First-principles data

Q: What does CCSD(T)//ωB97X-D3(BJ) give for the gas-phase ion-pair formation e⁻ + ZnMe2(NH3) → ZnMe(NH3)⁺ + CH3⁻ + e⁻ (remark: not checked against measurements)?
A: The thermochemical threshold at 0 K is 8.11 eV.